| Formula | Case | Method | Remark | Quadrupole coupling C_Q of ¹⁷O [MHz] |
|---|---|---|---|---|
| amorphous InGaZnO4 of low density (4.75 g/cm³) | O atom (bonded to 2 In and 1 Ga; 3.15 Å from the defect) at an O vacancy holding one H (charge -1; as H on metal; the missing O was bonded to 3 In; nearest metals In at 2.0 Å, In at 2.2 Å, In at 2.3 Å, Ga at 3.2 Å and Zn at 3.6 Å) | LAK on r2SCAN geometries | such values missed their lab check; a learned potential made the glass; it may ionize in a larger cell; metals trap two of the electrons, and in HSE06 such forms are almost never as stable as charge +1; the sign means little, as η is near 1 | -3.64 |